First-principles data

We ran HSE06 on the (110) surface of Zr5In3 (space group Fmmm) (10.2 Å film) and found that its density of states within about 0.2 eV of the Fermi level is 0.899 states/eV per atom.
We ran HISS on BaHfAs2 (space group C2/m) and found that its calculated band gap is 0.00 eV.